Calculated properties

1. chalcopyrite CuGaTe2 [I-42d]: r2SCAN with the gap of HSE06, with independent particles largest principal refractive index at 1550 nm 3.28